Calculated properties

Compound  Symmetry  System  Functional  γ_surf [J/m²]
Ca5Ga2As6  Pbam  (010) surface  r2SCAN  0.83